Computed values

Q: What does PBEsol on HSE06 geometries give for a pair made of a N substitutional on O and a N substitutional on O in polar orthorhombic HfO2 (space group Pca21) (charge -1, spin 1/2, on the O site with 3 Hf at a mean 2.10 Å and the O site with 4 Hf at a mean 2.18 Å, about C1 symmetry, nucleus: Hf with 6 O at 2.04 to 2.27 Å and 1 N at 2.17 Å, 2.17 Å from the atom with the most spin) (remark: this charge is never the stable one; the electron may be partly the host's own; the isotropic part lacks core polarization)?
A: The ¹⁷⁷Hf isotropic hyperfine parameter a_iso is -19.1 MHz and the axial part (A∥ − A_iso)/2 of the ¹⁷⁷Hf hyperfine tensor is -0.27 MHz.